Simulation summary

When the LaCo$_2$P$_2$(1 0 0) surface (space group P4/nmm) (4.0 Å film) is calculated with r2SCAN+rVV10 (remark: doubtful), the WF is 3.3 eV.
When Ta$_2$VO$_6$ (space group P4$_2$/mnm) is calculated with Hartree-Fock (remark: not the ground state), the largest on-site spin moment is 2.523 μ_B.